Simulation summary

Crystal; Symmetry; Functional; Density [g/cm³]; Energy above competing phases [meV/atom]
(POBr3)(P4O9); Cm; r2SCAN+D4; 2.78; 73